Simulation summary

WC predicts that L10 CoNi [P4/mmm] (started as Cmmm) (remark: doubtful: it includes the strain energy of another functional's geometry) has a heat of formation of 0.0 eV/atom.